First-principles data

crystal  symmetry  case  method  remark  result
clean germanium (111) surface with a 2×2 array of adatoms  -  reaction SiHCl3(g) → SiHCl2* + Cl* (dissociative adsorption; SiHCl2 goes to the Ge adatom and Cl to the Ge rest atom) at an adatom and the nearest rest atom (bare Ge and bare Ge), periodic surface cell, 1.66 nm²  r2SCAN+rVV10  -  Si-Ge distance at the transition state (a bond that the reaction forms) 2.71 Å; Cl-Ge distance at the transition state (a bond that the reaction forms) 2.77 Å; Si-Cl distance at the transition state (a bond that the reaction breaks) 2.26 Å; lower bound on the transition state's imaginary frequency 158 cm-1
bare NiAl(110)  -  F atom (bonded to W, and to Al of the surface; F-W 2.07 Å, F-surface Al 1.86 Å; one of 2 alike) of intact adsorbed WF6, coverage 1.08 per nm²  RPBE ΔSCF on r2SCAN+rVV10 geometries  its lab check passed, but had no case like this; partly dissociated, with a bond stretched by over 18%; may be in another magnetic state; at best metastable, as a reacted form is lower  core-level F 1s binding energy (from the Fermi level, calibrated to one measured line) 685.12 eV
amorphous InGaZnO4  -  O atom (neighbours Ga at 1.85 Å (which has 3 O), Zn at 2.01 Å (4 O), Zn at 2.04 Å (4 O), Zn at 2.12 Å (5 O); 3.21 Å from the defect) at an O vacancy (charge +1; the missing O was bonded to 2 In, 1 Ga and 1 Zn; nearest metals Ga at 1.7 Å, In at 2.4 Å, Zn at 2.6 Å, In at 2.8 Å and Zn at 3.2 Å)  HSE06 on r2SCAN geometries  not checked against measurements; a learned potential made the glass; this form is never the stable one in HSE06  isotropic ¹⁷O hyperfine coupling -48.1 MHz; principal ¹⁷O hyperfine value (smallest in size) -38.8 MHz; principal ¹⁷O hyperfine value (middle in size) -39.3 MHz; principal ¹⁷O hyperfine value (largest in size) -66.3 MHz
amorphous In-Zn oxide (In:Zn = 1:1)  -  O atom (bonded to 3 In and 1 Zn; 3.25 Å from the defect) at an O vacancy holding one H (charge +1; as H on metal; the missing O was bonded to 1 In and 3 Zn; nearest metals Zn at 1.7 Å, In at 2.2 Å, Zn at 2.4 Å, Zn at 2.5 Å and In at 3.3 Å)  r²SCAN  not checked against measurements; a learned potential made the glass; without the cell's charged background, about 0.2 eV higher per unit of positive charge; with the core hole its sign may differ  initial-state O 1s binding-energy shift (relative to its element's mean in the defect-free film) -0.05 eV; initial-state O 1s binding-energy shift (relative to the same atom without the defect) 0.01 eV
the reaction Ni(CH2CHCH2)(Cp)* → Ni(CH2CCH2)(Cp)* + H* on Si-terminated NiSi2(111)  -  -  harmonic transition-state theory on optB88-vdW//rev-vdW-DF2  the same calculation in rev-vdW-DF2 missed its lab check on barriers; only an estimate, as no saddle converged  log10 of the forward rate constant in s⁻¹ (200 °C) 3.8; log10 of the forward rate constant in s⁻¹ (300 °C) 5.5; log10 of the forward rate constant in s⁻¹ (400 °C) 6.7; log10 of the backward rate constant in s⁻¹ (300 °C, per site at unit coverages) 1.2; log10 of the reaction probability per collision from the gas (300 °C) 0.0
shorted MFM stack of RhAl(110)/o-ZrO2(001) (Pca21)/RhAl(110)  -  tFE = 8 cation layers, RhAl (CsCl type) strained to the FE, abrupt interfaces, single domain, P referenced to Fm-3m fluorite  r2SCAN+rVV10  the same calculation in HSE06 missed its lab check  electron barrier (interface that the polarization points away from) 1.64 eV; electron barrier (interface that the polarization points toward) 1.88 eV; hole barrier (interface that the polarization points away from) 2.77 eV; hole barrier (interface that the polarization points toward) 2.53 eV
OH-terminated a-HfO2 (6.7 OH/nm² before exposure) after taking up 3.3 HCl/nm²  -  1.20 nm^2 surface supercell  r2SCAN+rVV10  a rebuilt layer, which a real surface needn't reach; one patch of a glass that a learned potential made  mean Bader charge before the modification (surface O bonded to 1 H of the added atoms) -1.27 e; mean Bader charge after the modification (surface O bonded to 1 H of the added atoms) -1.25 e; mean length of the intact back bonds to Hf before the modification (surface O bonded to 1 H of the added atoms) 2.156 Å; mean length of the intact back bonds to Hf after the modification (surface O bonded to 1 H of the added atoms) 2.412 Å
the reaction H2O* → OH* + H* on Pt(111)  -  -  optB88-vdW//rev-vdW-DF2  the same calculation in rev-vdW-DF2 missed its lab check  activation barrier from the adsorbed reactant 0.91 eV; energy of the transition state relative to the gas-phase reactant 0.50 eV
MoOCl4(ads) → MoCl4(ads) + O(ads) on hexagonal MoSi2(10-11) (Si termination)  -  -  harmonic transition-state theory on optB88-vdW//rev-vdW-DF2  the same calculation in rev-vdW-DF2 missed its lab check on barriers; the surface itself rearranges; it probably has a faster way to split; only an estimate, as no saddle converged; further bonds break past the saddle  log10 of the backward rate constant in s⁻¹ (300 °C, per site at unit coverages) 7.1
Rh (metallic rhodium)  #225  V substituting for Rh at the (111) coherent twin boundary  r²SCAN  -  Bader charge of V (on the site nearest the fault plane) 1.29 e; distance from V to its nearest atom (on the site nearest the fault plane) 2.644 Å; Bader charge of V (far from the fault) 1.30 e; distance from V to its nearest atom (far from the fault) 2.65 Å; relaxation volume (far from the fault) -1.0 Å³
amorphous indium gallium zinc oxide with an atomic ratio of In:Ga:Zn = 1:1:2  -  O atom (bonded to 2 In and 1 Ga; 3.32 Å from the defect) at interstitial H (charge +1; as a hydroxyl; nearest metals Zn at 2.3 Å, Ga at 2.4 Å, Ga at 2.7 Å, Zn at 2.9 Å and Zn at 3.1 Å)  r²SCAN  not checked against measurements; a learned potential made the glass; includes a lasting rearrangement of the glass; without the cell's charged background, about 0.2 eV higher per unit of positive charge; with the core hole its sign may differ  initial-state O 1s binding-energy shift (relative to its element's mean in the defect-free film) 0.11 eV; initial-state O 1s binding-energy shift (relative to the same atom without the defect) 0.00 eV
β-gallia  #12  oxygen divacancy (V_{O}–V_{O}), O sites with 3 Ga ligands, mean bond length 1.91 Å, and 3 Ga ligands, mean bond length 1.87 Å, net spin moment 0 μB when the charge is +2 and 1 μB when it is +1  DD-r2SCAN  one charge is never the lowest (negative U); the host also self-traps holes; such values missed their lab check  vertical emission energy if radiative (hole capture at charge +1) 2.85 eV
adsorption structure of BF3 on dehydrated a-SiO2 bearing 1.4 free OH nm⁻² and strained, surface-exposed silicon atoms  -  coverage 0.69 per nm², reacted: split into BF2 (on O) and F (on Si), 1 B-F bond opened  r2SCAN+rVV10  this method missed its lab check; one small patch, and a learned potential made the glass; the surface is metastable, as it has a lower form; other products may be lower  reactive adsorption energy from the gas (negative if exothermic) -3.40 eV
(0001) surface of β-Si3N4 bearing 6.0 NH2 and 6.0 NH per square nanometer  -  band of the umbrella of CH3 bonded to N (3 modes per cell) at the reacting site after the step N-H* + Hf(NEtMe)4 → N-Hf(NEtMe)3* + HNEtMe, supercell cross-section 1.5 nm²  GGA-PBEsol  such values missed their lab check in r2SCAN+rVV10; the product may have lower forms  harmonic wavenumber (intensity-weighted mean) 1368 cm-1
(111)-oriented TiN with O on every N site of the next growth layer and H attached to one of every three such O atoms  -  F atom (bonded to Ti of the surface; accepting an H bond from O) of reacted ClF3 (split into Cl (on Ti), 2 × F (on Ti) and HF (with H from the slab, with no bond to the surface)), coverage 1.08 × 10¹⁴ cm⁻²  RPBE ΔSCF on r2SCAN+rVV10 geometries  its lab check passed, but had no case like this; an idealized termination; other products may be lower  core-level F 1s binding energy (from the Fermi level, calibrated to one measured line) 684.43 eV
tetragonal (P42/nmc) HfO2:Cd with Cd at a cation-site fraction of 3.12% and compensating V_O at an O-site fraction of 1.56%  -  cell and ions relaxed to zero stress, single Hf31CdO63 SQS cell  r2SCAN+rVV10  the cell is held, and may deform if free  effective polar phonon frequency 79 cm-1
oxygen vacancy in amorphous In–Ga–Zn–O (In:Ga:Zn = 4:1:1)  -  averaged over O sites with O–In coordination number 4  r²SCAN  a learned potential made the glass; not checked against measurements  energy relative to the average O site (charge +2) 0.12 eV
fluorinated α-Al2O3 (0001) surface with an F coverage of 15.3 nm⁻²  -  ligand transfer F* + BCl3 → Cl* + BFCl2, which hands Cl to a top Al atom (originally bonded to 3 O and 3 F), 1.37 nm^2 surface supercell  rev-vdW-DF2//r2SCAN+rVV10  not checked against measurements  adsorption energy before reaction (negative if bound) -0.26 eV; reaction energy (from the separated reactants to the separated products, in the surface's lowest form found) 0.55 eV
Ru (0001), bare  -  reaction C4H9S* + H2 → BuSH + H* at a full inhibitor layer of butanethiol (bound by BuSH → C4H9S* + ½ H2; 5.7 per nm²), simulation cell cross-section 1.57 nm²  rev-vdW-DF2//r2SCAN+rVV10  r2SCAN+rVV10 missed its lab check on layers' densities and losses; a higher saddle may lie on the way; a lower path may exist; the saddle may be that of another motion  transition-state energy (relative to the separated reactants) 0.72 eV; largest barrier from a minimum on the path itself 1.28 eV
gaseous [In(iBu)3]2  -  -  PBE0-D3(BJ)  -  shortest In-C distance (centre to ligand) 2.182 Å; longest In-C distance (centre to ligand) 2.228 Å; intrinsic atomic orbital charge on the central In 0.78 e; Bader charge on the central In 1.19 e; distance between the two central atoms 3.318 Å
Pd5ZnSe  #123  relaxed using the r2SCAN functional  r2SCAN + Boltzmann transport with a constant mean free path  not checked against measurements  transverse orbital magnetoresistance Δρ/ρ (averaged over three axes, with field times mean free path at 100 T nm) 2.1 %; transverse orbital magnetoresistance Δρ/ρ (averaged over three axes, with field times mean free path at 1000 T nm) 56 %; longitudinal orbital magnetoresistance Δρ/ρ (averaged over three axes, with field times mean free path at 100 T nm) 0.84 %; longitudinal orbital magnetoresistance Δρ/ρ (averaged over three axes, with field times mean free path at 1000 T nm) 16 %
amorphous indium gallium zinc oxide with an atomic ratio of In:Ga:Zn = 1:4:1  -  O atom (bonded to 1 In and 2 Ga; 2.62 Å from the defect) at an O vacancy (charge +2; the missing O was bonded to 1 In and 2 Ga; nearest metals Ga at 2.1 Å, Ga at 2.3 Å, Ga at 2.5 Å, In at 2.9 Å and Ga at 2.9 Å)  r²SCAN  not checked against measurements; a learned potential made the glass; without the cell's charged background, about 0.2 eV higher per unit of positive charge; with the core hole its sign may differ  initial-state O 1s binding-energy shift (relative to its element's mean in the defect-free film) 0.04 eV; initial-state O 1s binding-energy shift (relative to the same atom without the defect) 0.28 eV
monoclinic (P21/c) ZrO2 with Gd on 3.12% and Ga on 3.12% of cation sites and compensating vacancies on 1.56% of O sites  -  cell and ions relaxed to zero stress, single Zr30GdGaO63 SQS cell  GGA-PBEsol  not checked against measurements; 4f levels left out  computed band gap (counting any defect levels) 3.63 eV
rutile TiO2 supercell (8 formula units) containing 2 interstitial Li plus 2 La substituting for Ti  -  lowest arrangement found, stress-free, space group Ima2  r2SCAN+rVV10  not checked against measurements  effective coordination number of La 5.8; largest displacement of La from its ideal site 0.13 Å; largest displacement of O from its ideal site 0.64 Å; mean bond length of Li 2.052 Å; shortest bond of Li 1.994 Å; effective coordination number of Li 5.2
ZnSe (zinc(II) selenide)  -  H interstitial (H_{i}), charge +1, C3v symmetry, atom: the defect's H, with 1 Se as neighbours  r²SCAN  -  single-atom (Einstein) wavenumber (stiffest axis, with all other atoms held) 2304 cm-1; single-atom (Einstein) wavenumber (middle axis, with all other atoms held) 344 cm-1; single-atom (Einstein) wavenumber (softest axis, with all other atoms held) 341 cm-1
bare Si(100), with buckled dimers (p(2×2))  -  surface Si atom (bonded to 3 Si, and to Si of the adsorbate; 0.3 Å below the adsorbate-free surface's top heavy atom) beside reacted SiH2Cl2 (split into ClH2Si (on Si) and Cl (on Si)), coverage 0.85 per nm²  r2SCAN+rVV10  other products may be lower  shortest bond length Si-Si 2.36 Å; longest bond length Si-Si 2.41 Å; bond length Si-Si (to the adsorbate) 2.33 Å
an isolated pair of neutral Sr and Nb atoms  -  lowest electronic state found, relative to the separate atoms  scalar-relativistic Hartree-Fock  not checked against measurements  interaction energy (1.3 Å apart) 62.67 eV; interaction energy (1.4 Å apart) 43.01 eV; interaction energy (1.5 Å apart) 29.61 eV; interaction energy (1.6 Å apart) 20.47 eV; interaction energy (1.8 Å apart) 10.10 eV; interaction energy (2 Å apart) 5.164 eV
GaN (gallium(III) nitride)  -  vacancy-Sc pair (V_{Ga}–Sc_{Ga}), net spin moment: 2 μB for charge +1, 3 μB for charge 0  DD-r2SCAN  may be a broken-symmetry spin state; the spin is unsure; the pair isn't bound at some charges  mass-weighted displacement ΔQ between the charge states (+1/0) 1.66 amu^½ Å; largest displacement of an atom between the charge states (+1/0) 0.15 Å
4H-SiC  P63mc  K on C's site, on the 2b site with 4 Si neighbours at a mean 1.88 Å  r²SCAN  a lower state may be missing; the spin is unsure  unpaired electrons (charge +5) 0.0; unpaired electrons (charge +4) 1; unpaired electrons (charge +2) 1; unpaired electrons (charge +1) 2; unpaired electrons (charge -1) 2; local moment on the K atom (charge +4, in its PAW sphere) 0.04 μB
interfacial Ge dangling bond (O₂Ge back-bonds) at the Ge(001)/GeO2 interface, structural model 2  -  1.2 Å from interface 1 on the amorphous GeO2 side  HISS  one site in one model; the same calculation in HSE06 missed its lab check  effective correlation energy U (charge 0) -0.09 eV
AuCl2⁻ (aq)  -  linear, spin multiplicity 1  ωB97M-V/SMD//B3LYP-D4 with no outer waters  -  intrinsic atomic orbital charge on Au 0.37 e; mean intrinsic atomic orbital charge per Cl ligand -0.69 e
Os2Al3  I4/mmm  (110) top surface, current along [1-10], single crystal with fully diffuse surfaces  r2SCAN + a Boltzmann size-effect model  not checked against measurements; its bulk resistivity comes from a calculation that missed its lab check  thin-film resistivity at 295 K (5 nm thick) 26.0 μΩ cm; thin-film resistivity at 295 K (10 nm thick) 18.6 μΩ cm; thin-film resistivity at 295 K (20 nm thick) 14.3 μΩ cm